First-principles data

HISS+SOC predicts that the (110) facet of TaW2Mo [F-43m] (4.5 Å film) (remark: doubtful: it includes the strain energy of another functional's geometry) has a surface energy of 3.57 J/m².